DFT results

cubic TiSnSrBaO6 (space group F-43m) | DFT-PBEsol (remark: doubtful: the cell and its end members may not have kept one structure) | formation energy referenced to the Fm-3m phases of Ba2SnTiO6 and Sr2SnTiO6: 4.017 meV atom⁻¹